Computed values

compound & space group & case & functional & remark & result \\
\hline
lutetium tantalum oxide (LuTaO$_{4}$) & P2/c & +1.5% [100] uniaxial strain & GGA-PBE & doubtful & average electron effective mass 1.73 m_0 \\
Sc2AlGa2N5 & R3m & - & LAK & doubtful: it includes the strain energy of another functional's geometry & formation energy per atom -1.1 eV atom⁻¹ \\